First-principles data

| compound | case | method | remark | quadrupole coupling C_Q of ¹⁷O [MHz] |
|---|---|---|---|---|
| amorphous InGaZnO4 of low density (5.53 g/cm³) | O atom (bonded to 2 In, 1 Ga and 1 Zn; 2.43 Å from the defect) at interstitial H (charge -1; as H on metal; nearest metals Zn at 1.8 Å, In at 1.9 Å, Zn at 2.5 Å, Ga at 2.8 Å and In at 3.1 Å) | HSE06 on r2SCAN geometries | such values missed their lab check; a learned potential made the glass; usually not the lowest form at this charge | 3.08 |